DFT results

Crystal, Symmetry, Case, Functional, Result
Y2ScN3, P-3m1, Mg on Y's site, HSE06, trap level E_t − E_v (0/-1) 0.00 eV; trap depth E_c − E_t (0/-1) 0.99 eV
BaLaRh4(100) surface, "F-43m, cubic", "top layer a half layer of La, then 2 Rh", r2SCAN, "surface relaxation Δz of the outer La atoms (relative to the slab center, outward positive) -0.63 angstrom"